We ran r2SCAN ΔSCF on a nitrogen-for-oxygen substitution next to an aluminum-site vacancy (NO–VAl) in rhombohedral lanthanum aluminum oxide in No. 167 (charge +2, atom: Al with 5 O at 1.78 to 1.88 Å, 3.6 Å from the defect) (remark: such values missed their lab check, which had only other elements) and found that its Al 2p binding energy shift with respect to the pristine bulk is 0.43 eV, its Al 2p initial-state CLS vs. defect-free bulk is 0.43 eV and its screening contribution to the Al 2p binding-energy shift with respect to the pristine crystal is 0.00 eV.